MS-PBEl gives Mg4La2AuAg in Amm2 (Amm2 order with 44% unlike pairs) (remark: doubtful: it includes the strain energy of another functional's geometry) an energy relative to the Amm2 order with 67% unlike pairs of -1.258 meV/atom.
MACE-MPA-0 (machine-learned potential) gives Zr3Hf2TiGe2P in Amm2 (Amm2 order with 33% unlike pairs) an energy relative to the Amm2 order with 67% unlike pairs of 5.462 meV/atom.
hybrid DFT (HSE06) gives Ba₂Mg₄CoPt in Pm (remark: doubtful: it includes the strain energy of another functional's geometry) an energy relative to the Amm2 order with 67% unlike pairs of 1.704 meV/atom.